* LiMg2Pt5 (space group I4/mmm, #139): r²SCAN interband ε2 at 0.5 eV 60, interband ε2 at 0.75 eV 33, interband ε2 at 1 eV 29, interband ε2 at 1.25 eV 27, interband ε2 at 1.5 eV 21, interband ε2 at 2 eV 17
* Na3PoS2 (space group Ibam, #72): r²SCAN+rVV10 interband ε2 at 0.5 eV 5.8, interband ε2 at 0.75 eV 1.2, interband ε2 at 1 eV 1.4, interband ε2 at 1.25 eV 1.3, interband ε2 at 1.5 eV 2.5, interband ε2 at 2 eV 2.9
* Sc3Pd3In2Sn (space group Amm2, #38): r²SCAN interband ε2 at 3 eV 13, interband ε2 at 5 eV 8.2
* kappa-phase Zr9Mo4Ni: r²SCAN interband ε2 at 0.5 eV 107, interband ε2 at 0.75 eV 76, interband ε2 at 1 eV 52, interband ε2 at 1.25 eV 44, interband ε2 at 1.5 eV 39, interband ε2 at 2 eV 27
* Sc3Hf4ZrN8 (space group R-3m, #166): r²SCAN interband ε2 at 0.5 eV 34, interband ε2 at 0.75 eV 9.1, interband ε2 at 1 eV 3.5, interband ε2 at 1.25 eV 1.8, interband ε2 at 1.5 eV 0.97, interband ε2 at 2 eV 0.41
* CsV3F9 (space group P6/mmm, #191): r²SCAN+U interband ε2 at 0.5 eV 0.26, interband ε2 at 0.75 eV 0.01, interband ε2 at 1 eV 0.62, interband ε2 at 1.25 eV 0.81, interband ε2 at 1.5 eV 0.18, interband ε2 at 2 eV 0.00
* LaPdAuAl2 (space group P4/nmm, #129): r²SCAN interband ε2 at 0.5 eV 91, interband ε2 at 0.75 eV 64, interband ε2 at 1 eV 38, interband ε2 at 1.25 eV 25, interband ε2 at 1.5 eV 16, interband ε2 at 2 eV 12
* Sr2Eu2Bi2O (space group I4/mmm): r²SCAN+rVV10 interband ε2 at 0.5 eV 6.6, interband ε2 at 0.75 eV 4.9, interband ε2 at 1 eV 4.6, interband ε2 at 1.25 eV 4.1, interband ε2 at 1.5 eV 5.0, interband ε2 at 2 eV 5.2
* Ti4CSe5 (space group C2/m, #12): r²SCAN interband ε2 at 3 eV 8.8, interband ε2 at 5 eV 8.7
* BaSrAs6 (space group Cm): r²SCAN+rVV10 interband ε2 at 3 eV 13, interband ε2 at 5 eV 10
* Mg12Pd6Ga (space group R-3, #148): r²SCAN interband ε2 at 0.5 eV 145, interband ε2 at 0.75 eV 66, interband ε2 at 1 eV 38, interband ε2 at 1.25 eV 23, interband ε2 at 1.5 eV 15, interband ε2 at 2 eV 11
* LiMgPdSn-type VFeCoAl: r²SCAN interband ε2 at 0.5 eV 15, interband ε2 at 0.75 eV 22, interband ε2 at 1 eV 23, interband ε2 at 1.25 eV 26, interband ε2 at 1.5 eV 25, interband ε2 at 2 eV 29